## orthorhombic LiMoPO (Pmma)
PBEsol+DMFT results
largest long-lived d-shell local moment in the paramagnetic state: 0.629 μ_B
largest unscreened (instantaneous) d-shell local moment: 1.846 μ_B
QP mass enhancement: 1.588

## CaZn2Ga (R-3m)
GGA-PBEsol results
D(E) averaged from about 0.2 eV below to about 0.2 eV above E_F: 0.440 states/eV per atom
VRH shear modulus G: 24.40 GPa
E_Hill: 63.01 GPa
elastic stiffness coefficient c11: 116.9 GPa
elastic stiffness coefficient c12: 38.77 GPa
elastic stiffness coefficient c13: 27.45 GPa

## orthorhombic Ba₂CuAsBi (Cmc2₁)
MACE-MPA-0 (machine-learned potential) results
formation enthalpy: -0.75 eV atom⁻¹

## BaSr2CaSn2Ti2O12 (R3m)
MACE-MPA-0 (machine-learned potential) results
remark: without LO-TO splitting
top zone-centre optical mode: 792 cm-1

## tetragonal Ti₂Fe₂RhPdAl₂ (P4̄m2)
HSE results
remark: doubtful
D(E) averaged from about 0.2 eV below to about 0.2 eV above E_F: 0.160 states/eV per atom
spin polarization P close to the Fermi level: 98.76 %

## orthorhombic NaHCl₂ (Pnnm), +1.5% uniaxial strain along [010]
DFT-LDA results
theoretical energy band gap: 5.16 eV

## monoclinic TcPdO₄ (P2₁/c), +3% biaxial strain in the (001) plane
LAK results
D(E) averaged from about 0.4 eV below to about 0.4 eV above E_F: 0.514 states/eV per atom

## monoclinic MgPb₂I₆ (C2/m)
DFT-LDA results
remark: doubtful
hole effective mass (harmonic mean over directions): 1.194 mₑ